BaCuO3Sr (Imm2) by SevenNet-0+D3(BJ) (machine-learned potential) → E_f -2.11 eV per atom